[r2SCAN+rVV10//rev-vdW-DF2] reaction ScCp2Cl* → Sc(cyclo[CCHCHCHCH])CpCl* + H* on Al/Sc-terminated Al3Sc(111) precovered with 5.4 C2H5 per nm², in-plane cell area 2.03 nm² (remark: the same calculation in rev-vdW-DF2 missed its lab check on clean surfaces' barriers; the barrier may be too high, as the path starts above the reactants' lowest state; it binds differently on the clean surface): E_TS(covered) − E_TS(clean), both relative to the gas phase = 2.13 eV
[HSE06 on r2SCAN+rVV10 geometries] polar Pca2₁ HfO2 containing La on 6.25% of cation sites together with compensating O-site vacancies on 1.56% of O sites, Hf30La2O63 SQS (one configuration), (111) film strained biaxially by +1%, collective polarization reversal with role reversal of polar and spacer layers (remark: not checked against measurements; may be too low, as this method's own top may lie elsewhere): ferroelectric switching barrier = 48.2 meV per formula unit
[rev-vdW-DF2 on r2SCAN+rVV10 geometries] ZnSnO3 in the amorphous state, reaction Zn-O + H2O → Zn-OH + H-O of one molecule with one Zn-O bond, at a representative 2.06 Å Zn–O bond, attacked Zn coordinated by 4 O, leaving O by 3 Zn and 1 Sn at 86°, 109° and 118° to the bond (remark: not checked against measurements; a learned potential made the glass; other bonds change too; the search is unsure in glasses with a metal): E(pre-reaction complex) − E(empty glass) − E(free molecule) = 0.80 eV
[HSE06 (partly with r2SCAN force constants) + T-matrix and Boltzmann transport] 4H-carborundum, nitrogen in an interstitial position (N(i)), 4H polytype, -1 charge state, defect concentration 1×10²⁰ cm⁻³, free-carrier scattering neglected (remark: the same calculation in r2SCAN missed its lab check on dopants that give free carriers; the defect's scattering is probably a little low; from a small supercell, whose images affect the defect strongly): average rate of phonon scattering by defects at 2 THz = 1.1 ns⁻¹, average rate of phonon scattering by defects at 3 THz = 14 ns⁻¹, average rate of phonon scattering by defects at 4 THz = 250 ns⁻¹, average rate of phonon scattering by defects at 6 THz = 48 ns⁻¹, average rate of phonon scattering by defects at 8 THz = 110 ns⁻¹, average rate of phonon scattering by defects at 12 THz = 92 ns⁻¹
[HSE06 on r2SCAN geometries] a-InGaO (In:Ga = 2:1), 48 In atoms, non-defective cell, melt-quench realization 3 (remark: such values missed their lab check, which had only other elements; a learned potential made the glass): all-site mean magnitude of C_Q (e²qQ/h) for ¹¹⁵In = 200 MHz, average magnitude of C_Q(¹¹⁵In) for the 17 In atoms bonded to 5 O = 237 MHz, average magnitude of C_Q(¹¹⁵In) for the 30 In atoms bonded to 6 O = 180 MHz
[HSE06] zinc(II) oxide, barium incorporated on the zinc sublattice (Ba(Zn)), charge state q = 0: Ba-O bond length (3 nearest O atoms) = 2.40 Å, k_stretch(Ba–O) for the 3 nearest O atoms = 6.5 eV/Å², separation between barium and its 4th closest neighboring oxygen atom = 2.46 Å, bond-stretching force constant k between Ba and its 4th closest O atom = 4.9 eV/Å²
[HSE06] gallium(III) nitride, phosphorus–phosphorus defect pair (P(N)–P(N)), charge +1, spin 1/2, about Cs symmetry, nucleus: N with 4 Ga at 1.92 to 1.96 Å, 3.3 Å from the atom with the most spin, mean of 2 alike (remark: this charge is never the stable one): spin-up minus spin-down p occupation in the atom's PAW sphere = 0.041 electrons
[HSE06] coherent epitaxial Si0.75Ge0.25 film on Si(001), Si atom (bonded to 3 Si at 2.36 to 2.50 Å; 2.0 Å from the defect's centre; 7.8 Å into the Si from the other interface) at a Si vacancy (charge 0; 7.5 Å into the Si from the interface) in a stack (remark: one small model of the interface): Si IAO charge (ground state) = -0.02 e
[rev-vdW-DF2] reaction IrCp(CO)2* + O* → Ir(cyclo[CCHCHCHCH])(CO)2* + OH* on Ir(100) (remark: this method puts whole depositions too far uphill; an adsorbate's ring lies on the surface, and has nearly left its metal): reaction energy at infinite separation of the adsorbed species = -0.62 eV
[rev-vdW-DF2] hydroxylated (101) face of α-cristobalite SiO2 with 4.9 OH nm⁻² present as single silanols, band of the Hf-Cl stretch of Cl bonded to Hf (the higher in wavenumber of 2 such; one mode per cell) at the reacting site after the step O-HfCl3* + N2H4 → O-HfCl2(NHNH2)* + HCl (earlier: HfCl4 binds at O-H and loses Cl as HCl), in-plane cell area of 1.6 nm² (remark: not checked against measurements; the product may have lower forms; less sure, as it couples to atoms that were held): integrated IR absorption intensity per cell, polarised along the surface normal = 3.1 km/mol
[LAK with a full core hole on r2SCAN geometries] a-GaZnO (Ga:Zn = 1:5), O atom (of a hydroxyl; neighbours Ga at 1.90 Å (which has 4 O), Zn at 2.08 Å (4 O), Zn at 2.26 Å (5 O); H at 1.012 Å; 1.01 Å from the defect) at interstitial H (charge +1; as a hydroxyl; nearest metals Ga at 2.4 Å, Zn at 2.4 Å, Zn at 2.5 Å, Ga at 2.6 Å and Zn at 2.7 Å), 1 eV smearing, energy calibration from the experimental ZnO peak position (remark: not checked against measurements; a learned potential made the glass): X-ray absorption cross-section σ at O K-edge peak 1 of 2 = 1.28 Mb, σ_abs at O K-edge peak 2 of 2 = 1.31 Mb
[RPBE//rev-vdW-DF2] the reaction SiH4* → SiH3* + H* on Si-terminated NiSi2(111) precovered with 13.0 Ni per nm², 1.15 nm² cell: barrier height from the adsorbed reactant to the transition state = 0.12 eV, reverse barrier referenced to the products adsorbed separately = 0.43 eV, transition-state energy relative to the gas-phase reactant = -0.85 eV
[HSE06-D3(BJ)//r2SCAN+rVV10] β-Si3N4(0001) with 6.0 NH2 and 6.0 NH per nm², reaction N-Ta(NH2)(NMe2)3* + NH3 → N-Ta(NH2)2(NMe2)2* + HNMe2 (co-reactant's ligand exchange; following N-H* + Ta(NMe2)5 → N-Ta(NMe2)4* + HNMe2 and then N-Ta(NMe2)4* + NH3 → N-Ta(NH2)(NMe2)3* + HNMe2; the grafted Ta is bonded to one NH of the surface), 1.50 nm² cell (remark: not checked against measurements): adsorption energy prior to reaction (negative values indicate binding) = -0.40 eV, energy of the separated products relative to the separated reactants = 0.01 eV, reaction energy ΔE at the best site sampled, with reactants and products at infinite separation = -0.10 eV, reaction energy from isolated reactants to adsorbed products (before desorption) = 0.06 eV, ΔE_des (gaseous product) = -0.05 eV
[binary-encounter-Bethe (BEB) theory on G0W0 levels//ωB97X-D3(BJ)] gaseous HfCl(OH)3, name: chlorotrihydroxohafnium (remark: not checked against measurements): peak electron-impact TICS = 13.8 Å², electron energy at which the ionization cross section peaks = 82 eV
[r²SCAN] tetragonal tungsten silicide [I4/mmm, no. 139], germanium incorporated on the silicon sublattice (Ge(Si)), rich limits from the elemental reference phases or the onset of spontaneous vacancy formation, neglecting secondary compound phases (remark: not checked against measurements; may not be converged with the cell's size): solution energy of Ge under W-rich conditions, relative to bulk Ge = 0.34 eV, solution energy of Ge under Si-rich conditions, relative to bulk Ge = 0.80 eV
[r²SCAN] SiGe (space group F-43m) doped with 3.7×10²⁰ cm⁻³ Mg occupying 1.56% of the Ge sublattice, atomically ordered alloy, neutral dopants on a regular lattice, r2SCAN cell of the dopant-free crystal, SOC off (remark: not checked against measurements; its carriers are neither clearly free nor bound): conduction valley offset ΔE_L from the band edge (undoped host) = 0.421 eV, L-valley energy relative to the conduction band edge (doped minus undoped) = -0.005 eV
[RPBE//rev-vdW-DF2] atomic H on Cp-precovered Mo(321) (2.4 Cp/nm²), in-plane cell area 1.67 nm² (remark: the same calculation in rev-vdW-DF2 missed its lab check on clean surfaces; the layer has a lower arrangement that the search missed; the clean surface's cell may differ in width): E_ads − E_ads(clean surface), positive if weaker = 0.15 eV
[r²SCAN] In2O3 in the amorphous state, In atom (bonded to 6 O at 2.09 to 2.53 Å), non-defective cell, melt-quench realization 6 (remark: such values missed their lab check, which had only other elements; a learned potential made the glass): ¹¹⁵In NQCC (C_Q) = 328 MHz, electric field gradient asymmetry parameter = 0.58
[transition-state theory on rev-vdW-DF2//r2SCAN+rVV10] 2×1-reconstructed Si(001) with all other surface sites terminated by Cl, reaction Si2Cl6(g) → Si2Cl5* + Cl* (dissociative adsorption) at the two atoms of one dimer (bare Si and bare Si), in-plane supercell area of 2.36 nm² (remark: r2SCAN+rVV10 missed its lab check on barriers): common logarithm of the rate coefficient in s⁻¹ for reaction from the adsorbed state at T = 800 °C = 9.8, common logarithm of the rate coefficient in s⁻¹ for reaction from the adsorbed state at T = 1000 °C = 10.2
[r²SCAN] amorphous phase of In-Ga-Zn-O with 5:1:3 cation stoichiometry, Zn atom (bonded to 3 O; to 5 O without the defect; 3.36 Å from the defect) at interstitial H (charge -1; as H on metal; nearest metals In at 1.8 Å, In at 1.9 Å, Zn at 2.8 Å, Ga at 2.9 Å and Zn at 3.2 Å) (remark: such values missed their lab check; a learned potential made the glass; usually not the lowest form at this charge): ⁶⁷Zn quadrupole coupling constant (C_Q) = 43.8 MHz, electric field gradient asymmetry parameter = 0.63
[PW6B95-D3(BJ)//ωB97X-D3(BJ)] gas-phase oxidative addition IrCp + H2O → IrHCp(OH) (remark: the same calculation in ωB97M-V missed its lab check on activation energies; strong spin-orbit coupling is left out): singlet TS enthalpy relative to isolated reactants (T = 298 K) = -58.7 kJ/mol
[r²SCAN] cubic potassium tantalum oxide [Pm-3m, no. 221], cubic perovskite-type, shear loading on the (001)[110] system, other σ_ij = 0 (remark: past the first instability in r2SCAN): true (Cauchy) shear stress when sheared by 28% = 31.1 GPa, true (Cauchy) shear stress when sheared by 31.5% = 34.5 GPa, true (Cauchy) shear stress when sheared by 35% = 37.4 GPa, true (Cauchy) shear stress when sheared by 38.5% = 39.1 GPa, true (Cauchy) shear stress when sheared by 42% = 39.7 GPa, true (Cauchy) shear stress when sheared by 45.5% = 39.1 GPa
[LDA] antipolar Pbca phase of HfO2 with Y substituted on 6.25% of the cation sites and 1.56% of the O sites vacant for charge compensation, Hf30Y2O63 SQS supercell, one configuration, matched to the polar phase's (111) plane at -2% biaxial strain, own lowest-energy orientation (remark: not checked against measurements): minimum pseudocubic lattice parameter = 4.952 Å, intermediate-length cell edge in the pseudocubic setting = 4.990 Å, longest edge of the pseudocubic cell = 5.139 Å
[HSE06 ΔSCF on r2SCAN geometries] amorphous phase of In-Ga-Zn-O with 1:3:2 cation stoichiometry, O atom (neighbours Zn at 1.93 Å (which has 4 O), Zn at 1.96 Å (4 O), Ga at 2.00 Å (5 O), Ga at 2.08 Å (5 O); 2.51 Å from the defect) at interstitial H (charge -1; as H on metal; nearest metals Ga at 1.6 Å, Zn at 2.3 Å, Zn at 2.4 Å, Ga at 2.7 Å and Zn at 3.1 Å) (remark: not checked against measurements; a learned potential made the glass; usually not the lowest form at this charge; without the cell's charged background, about 0.2 eV higher per unit of positive charge): O 1s binding energy relative to the average for oxygen in the defect-free film = -0.41 eV
[RPBE on rescaled r2SCAN geometries] Al3Hf [I4/mmm], free-standing 0.62 nm diameter [100] nanowire, D022 structure, 7 atoms per repeat, as Al5Hf2 (remark: run without spin, though it may be magnetic): DOS at E_F = 0.943 states/(eV atom)
[rev-vdW-DF2] atomic iodine adsorbed on the Al-terminated (110) surface of Al3Ta with 9.3 preadsorbed carbon atoms per nm², in-plane cell area 1.4 nm² (remark: the surface itself rearranges; the layer has a lower arrangement that the search missed; the search may have missed a lower arrangement of the layer; may include a further rebuilding of the surface): Δφ on adsorption = 0.12 eV, largest harmonic frequency of the adsorbed species = 118 cm^-1
[harmonic transition-state theory on RPBE//rev-vdW-DF2] reaction Pt(CH3)2(CO)2* → Pt(CH3)(CO)2* + CH3* on Si-terminated PtSi(011) (axes b < a < c) precovered with 3.8 N(CH3)2 per nm², in-plane cell area 1.58 nm² (remark: may be too fast, as any rise to the separated fragments isn't counted): decadic logarithm of the reactive sticking coefficient at 300 °C in the absence of blocking by the layer = -23.9
[optB88-vdW//rev-vdW-DF2] RuCl4(ad) + Al(CH3CH(CH2)CH3)3(ad) → RuCl3(ad) + Al(CH3CH(CH2)CH3)3Cl(ad) on RuAl(100) (Al-terminated) (remark: the same calculation in rev-vdW-DF2 missed its lab check; a lower minimum lies just before the saddle; further bonds break past the saddle): activation barrier from reactants adsorbed at infinite separation = 0.35 eV
[PBEsol on rescaled r2SCAN geometries] orthorhombic titanium disilicide [Fddd, no. 70], one Ar atom captured by the Ti monovacancy, Ar with 4 Ti and 10 Si neighbours, one Si moved onto an Ti site, vacancy formation included, Ar from Ar gas, removed Ti referenced to the pure element (remark: not checked against measurements): dissolution energy neglecting zero-point vibrations = 9.37 eV, dissolution energy with r2SCAN zero-point correction = 9.41 eV
[optB86b-vdW on r2SCAN geometries] cubic ruthenium monosilicide [Pm-3m, no. 221], iridium incorporated on the silicon sublattice (Ir(Si)) (remark: not checked against measurements): solution energy of Ir relative to bulk Ir and bulk Si = 2.84 eV
[r2SCAN ΔSCF on r2SCAN+rVV10 geometries] clean monoclinic ZrO2(-111) slab, surface O atom (bonded to 2 Zr, and to Ta of the adsorbate; 0.1 Å above the adsorbate-free surface's top heavy atom) beside reacted Ta(NtBu)(NEt2)3 (split into C12H29N3Ta (on O and Zr) and C4H10N (on Zr)), θ = 0.56 nm⁻² (remark: its lab check passed, but had no case like this; other products may be lower): E_B(O 1s) (adsorbate-free surface E_vac = 0, calibrated to one experimental line) = 536.00 eV, ΔE_B(O 1s) relative to the substrate line = 0.85 eV, O 1s CLS in the initial-state approximation, relative to the substrate peak = 0.73 eV, final-state contribution to the O 1s core-level shift relative to the substrate peak = 0.12 eV
[DD-RSH-CAM] cadmium(II) telluride, palladium incorporated on the cadmium sublattice (Pd(Cd)): most positive stable charge state = 1 e